Computed values

Compound & Symmetry & Theory & Remark & Transition-state energy for splitting CO2 in r2SCAN [eV] \\
\hline
(114) CuGa$_{3}$As$_{2}$Te$_{2}$ surface & P$\bar{4}$m2 & r2SCAN meta-GGA & on (114), C next to Ga, O to As, at a higher saddle than the lowest, with the bond at 1.89 Å & 2.24 \\